Simulation summary

Task: estimate the r2SCAN+rVV10 result for a Hf atom (bonded to 4 I) of gaseous hafnium tetraiodide (HfI4) (isolated gas-phase molecule).
Answer: Hf-I bond distance 2.66 Å